First-principles data

individual Nb adatom at the Ti(0001) B-step with triangular microfacets / PBEsol (remark: the adatom is metastable, as it's lower once it enters or rearranges the surface; the program warned about an electronic state) / first-neighbour Ti distance at the step foot 2.43 angstrom / absolute Hirshfeld spin magnetic moment at the base of the step 0.00 μ_B